Calculated properties

Q: What does HSE06 hybrid DFT give for BaReH<sub>9</sub> (barium nonahydridorhenate) (No. 63)?
A: The calculated bandgap energy is 5.1 eV.

Q: What does r²SCAN+rVV10 give for Li3GdAt6 (C2)?
A: The effective density of states at the valence band edge at 300 K is 5.1e+19 per cm³, the valence-band separation E<sub>v1</sub> − E<sub>v2</sub> within the VBM spin channel is 0.00 eV and the splitting between the highest spin-up and highest spin-down valence states is 0.09 eV.

Q: What does r²SCAN+rVV10 give for KCmNb<sub>6</sub>Cl<sub>18</sub> (No. 146)?
A: The K 3p orbital occupancy per atom is 6.0, the centroid of the occupied K 3p PDOS (E<sub>VBM</sub> = 0) is -14.25 eV, the Cm 6d electron count per atom (filled states) is 1.6, the Cm 5f electron count per atom (filled states) is 7.1, the centroid of the occupied Cm 5f PDOS (VBM set to zero) is -3.46 eV and the Nb 4d orbital occupancy per atom is 3.8.

Task: estimate the r²SCAN+rVV10 result for Y<sub>4</sub>LaTe<sub>6</sub> (No. 63).
Answer: calculated bandgap energy 0.0 eV